First-principles data

## MgCa₄Te₅ in Immm, No. 71, +2% biaxial strain in the (001) plane
mBJ results
calculated bandgap: 2.16 eV

## AgNCO in P2₁/m, No. 11
rVV10 results
calculated bandgap: 2.81 eV

## WZ GaAs, -1% biaxial strain in the (11-20) plane
SCAN0 results
calculated bandgap: 2.16 eV
expt.: unstrained GaAs (phase not stated): band gap 1.42 eV (crystalline material)

## La₄Se₃SCl₄ in Pm, No. 6, +1.2% biaxial strain in the (001) plane
DFT-HSE06 results
calculated bandgap: 2.21 eV

## GaPdLaN in P4/nmm, No. 129
DFT-HSE06 results
calculated bandgap: 0.00 eV

## NbCo2 in Fd-3m
DFT-HSE06 results
calculated bandgap: 0.00 eV
expt.: band gap 0 eV (MgCu2 type, a metal, no gap)

## TiAgCu in I4mm, on the lattice of ZrAgCu
AM05 results
calculated bandgap: 0.00 eV

## BaO in P6₃/mmc, No. 194
DFT-HSE06 results
calculated bandgap: 3.41 eV
expt.: BaO (Fm-3m): band gap 4.2 eV (single crystal)